According to DFT (LDA), a (010)-oriented black orthorhombic CsPbI3 surface (d_slab = 9.5 Å) has a CBM depth below vacuum of 3.2 eV.
At the BEEF-vdW level, a (11-20)-oriented Tl2MnSnCl6 surface (R-3, rhombohedral) (d_slab = 14.8 Å) (remark: not the ground state) shows a CBM depth below vacuum of 3.9 eV.
At the mBEEF level, a (010)-oriented Ba2BiNbO6 surface (C2/m, monoclinic) (d_slab = 12.0 Å) shows a CBM depth below vacuum of 2.5 eV.
At the DFT (r2SCAN) level, the (010) surface of Ba2SrIn2As4 (C2/m) (6.5 Å film) shows a CBM depth below vacuum of 2.8 eV.
According to DFT (r2SCAN), a (100)-oriented Rb3AuI2 surface (I4/mmm, tetragonal) (d_slab = 7.6 Å) has a CBM depth below vacuum of 1.8 eV.
At the r2SCAN+rVV10 level, a (11-20)-oriented SrIn2SnO6 surface (R-3, rhombohedral) (d_slab = 11.1 Å) shows a CBM depth below vacuum of 4.4 eV.
At the DFT (LDA) level, a (010)-oriented Pb4SnSe2Te3 surface (Imm2, orthorhombic) (d_slab = 6.3 Å) shows a CBM depth below vacuum of 3.7 eV.
At the r2SCAN+rVV10 level, the (10-10) surface of KFeMo2O8 (P-3m1) (4.9 Å film) shows a CBM depth below vacuum of 5.4 eV.
According to hybrid DFT (HSE06), a (001)-oriented LaO3 surface (Cmcm, orthorhombic) (d_slab = 4.2 Å) has a CBM depth below vacuum of 3.5 eV.
According to HISS, the (001) surface of BaMgS2 (Pnma) (6.9 Å film) has a CBM depth below vacuum of 3.2 eV.
According to hybrid DFT (HSE06), a (11-20)-oriented ordered Hg0.6Zn0.4Te surface (R3m, rhombohedral) (d_slab = 6.7 Å) has a CBM depth below vacuum of 3.8 eV.
At the DFT (LDA) level, a (101)-oriented Rb2ZrCl4Br2 surface (I4/m, tetragonal) (d_slab = 17.9 Å) shows a CBM depth below vacuum of 3.7 eV.
At the DFT (r2SCAN) level, a (110)-oriented Pb2Sn4S3Se3 surface (P2/m, monoclinic) (d_slab = 3.6 Å) shows a CBM depth below vacuum of 4.0 eV.
At the hybrid DFT (HSE06) level, the (001) surface of RuInO4 (P2/c) (10.4 Å film) (remark: not the ground state) shows a CBM depth below vacuum of 5.0 eV.
According to HISS, a slab cut parallel to the (100) plane of Al2BP3 (about 7 Å thick, orientation given in the ordered crystal's axes, with arsenic in place of the outermost phosphorus) has a CBM depth below vacuum of 4.4 eV.
According to DFT (r2SCAN), a (100)-oriented CaAlSiN3 surface (P2_1, monoclinic) (d_slab = 4.9 Å) has a CBM depth below vacuum of 1.1 eV.